TiSi4TaC6 in P3m1, +2.4% biaxial strain in the (10-10) plane, other dimensions held
functional: DFT (r2SCAN)
nearest-neighbor distance averaged over all atoms: 1.944 Å
shortest center-to-vertex distance in the C coordination polyhedron: 1.898 Å
longest C–X distance (X = first-shell neighbor): 2.190 Å

SnPb2SSe2 in I4mm
functional: DFT (PBEsol)
calculated smallest direct gap: 0.410 eV

ZnVZr2 in P4/mmm, on the lattice of Ti2VZn
functional: TM
D(E) averaged from about 0.2 eV below to about 0.2 eV above EF: 1.052 states/eV per atom
average band velocity magnitude at EF: 3.244 10⁵ m/s

Al3AgY3Si2 in P-62m
functional: DFT (PBEsol)
frequency of the lowest Γ-point optical mode (negative values denote imaginary frequencies): 104.5 cm-1
phonon-limited in-plane resistivity ρab at 300 K: 46.23 micro-ohm cm
phonon-limited electrical resistivity ρc at 300 K: 84.82 micro-ohm cm
electron-phonon mass enhancement parameter λ: 0.527
electron mean free path at 300 K: 4.308 nm